Calculated properties

lithium nitridovanadate (space group P4₂/nmc, tetragonal) was studied in r2SCAN meta-GGA, where its (∂Eg/∂T)_V at room temperature equals -0.26 meV/K, its electron-phonon zero-point renormalization of the band gap (fixed lattice) equals -358 meV and its vibrational correction to the static bandgap at room temperature without lattice expansion equals -390 meV. chalcopyrite silver gallium selenide was studied in r2SCAN meta-GGA, where its (∂Eg/∂T)_V at room temperature equals -0.01 meV/K, its electron-phonon zero-point renormalization of the band gap (fixed lattice) equals -36 meV and its vibrational correction to the static bandgap at room temperature without lattice expansion equals -24 meV. Within r2SCAN meta-GGA, Sr₃Al₄O₉ (space group P1̄, triclinic) is found to have a (∂Eg/∂T)_V at room temperature of -1.16 meV/K, an electron-phonon zero-point renormalization of the band gap (fixed lattice) of -641 meV and a vibrational correction to the static bandgap at room temperature without lattice expansion of -858 meV. wurtz-stannite Cu₂HgSiSe₄ was studied in r2SCAN meta-GGA, where its temperature coefficient of the band gap at room temperature equals -0.07 meV/K, its zero-point motion correction to the bandgap equals -42 meV, its total bandgap shift (zero-point + thermal) at room temperature equals -49 meV, its temperature-induced bandgap shift from 0 K to 300 K equals -7 meV and its average electronic contribution to the dielectric constant equals 10.50. Within r2SCAN meta-GGA, sulvanite Cu₃NbTe₄ (space group P4̄3m, cubic) is found to have a temperature coefficient of the band gap at room temperature of -0.17 meV/K, a zero-point motion correction to the bandgap of -14 meV, a total bandgap shift (zero-point + thermal) at room temperature of -53 meV, a temperature-induced bandgap shift from 0 K to 300 K of -39 meV and an average electronic contribution to the dielectric constant of 9.40. Within r2SCAN meta-GGA, ZnAl₂Te₂Se₂ (space group C2, monoclinic) is found to have a thermal-expansion term (dE_g/dT)_TE at room temperature of -0.02 meV/K, a thermal-expansion term of the zero-point band-gap renormalisation of -3 meV and a band gap shift at room temperature due to zero-point and thermal lattice expansion of -5 meV. Ca₂TiO₄ (space group Pnma, orthorhombic) was studied in r2SCAN meta-GGA, where its temperature coefficient of the band gap at room temperature equals -0.74 meV/K, its zero-point motion correction to the bandgap equals -562 meV, its total bandgap shift (zero-point + thermal) at room temperature equals -675 meV, its temperature-induced bandgap shift from 0 K to 300 K equals -113 meV and its average electronic contribution to the dielectric constant equals 3.30. Within r2SCAN meta-GGA, ZnGeAsP (space group I2₁2₁2₁, orthorhombic) is found to have a thermal-expansion term (dE_g/dT)_TE at room temperature of -0.04 meV/K, a thermal-expansion term of the zero-point band-gap renormalisation of -11 meV and a band gap shift at room temperature due to zero-point and thermal lattice expansion of -17 meV. Within r2SCAN meta-GGA, orthorhombic germanium selenide is found to have a (∂Eg/∂T)_V at room temperature of -0.19 meV/K, an electron-phonon zero-point renormalization of the band gap (fixed lattice) of -44 meV and a vibrational correction to the static bandgap at room temperature without lattice expansion of -81 meV. Within r2SCAN meta-GGA, InAlP₂ (space group I4̄2d, tetragonal) is found to have a thermal-expansion term (dE_g/dT)_TE at room temperature of 0.04 meV/K, a thermal-expansion term of the zero-point band-gap renormalisation of 10 meV and a band gap shift at room temperature due to zero-point and thermal lattice expansion of 17 meV. Within r2SCAN meta-GGA, ScGa7N8 (space group Cm) is found to have a thermal-expansion term (dE_g/dT)_TE at room temperature of -0.09 meV/K, a thermal-expansion term of the zero-point band-gap renormalisation of -53 meV and a band gap shift at room temperature due to zero-point and thermal lattice expansion of -64 meV. Within r2SCAN meta-GGA, SrZn₂O₃ (space group Immm, orthorhombic) is found to have a temperature coefficient of the band gap at room temperature of -0.42 meV/K, a zero-point motion correction to the bandgap of -350 meV, a total bandgap shift (zero-point + thermal) at room temperature of -404 meV, a temperature-induced bandgap shift from 0 K to 300 K of -54 meV and an average electronic contribution to the dielectric constant of 4.10. Within r2SCAN meta-GGA, corundum-type In2O3 (space group R-3c) is found to have a (∂Eg/∂T)_V at room temperature of -0.50 meV/K, an electron-phonon zero-point renormalization of the band gap (fixed lattice) of -319 meV and a vibrational correction to the static bandgap at room temperature without lattice expansion of -402 meV. Within r2SCAN meta-GGA, Al₁₁O₁₅N (space group P1, triclinic) is found to have a thermal-expansion term (dE_g/dT)_TE at room temperature of -0.18 meV/K, a thermal-expansion term of the zero-point band-gap renormalisation of -96 meV and a band gap shift at room temperature due to zero-point and thermal lattice expansion of -120 meV. Within r2SCAN meta-GGA, ZrSiO4 (space group I41/amd) is found to have a thermal-expansion term (dE_g/dT)_TE at room temperature of -0.05 meV/K, a thermal-expansion term of the zero-point band-gap renormalisation of -36 meV and a band gap shift at room temperature due to zero-point and thermal lattice expansion of -43 meV. Within r2SCAN meta-GGA, Zr₃GeO₈ (space group I4̄2m, tetragonal) is found to have a thermal-expansion term (dE_g/dT)_TE at room temperature of -0.02 meV/K, a thermal-expansion term of the zero-point band-gap renormalisation of -13 meV and a band gap shift at room temperature due to zero-point and thermal lattice expansion of -16 meV. tetragonal strontium magnesium tungstate was studied in r2SCAN meta-GGA, where its temperature coefficient of the band gap at room temperature equals -0.66 meV/K, its zero-point motion correction to the bandgap equals -553 meV, its total bandgap shift (zero-point + thermal) at room temperature equals -660 meV, its temperature-induced bandgap shift from 0 K to 300 K equals -107 meV and its average electronic contribution to the dielectric constant equals 4.10. Within r2SCAN meta-GGA, stannite Cu2ZnSiTe4 (space group I-42m) is found to have a (∂Eg/∂T)_V at room temperature of -0.13 meV/K, an electron-phonon zero-point renormalization of the band gap (fixed lattice) of -21 meV and a vibrational correction to the static bandgap at room temperature without lattice expansion of -50 meV.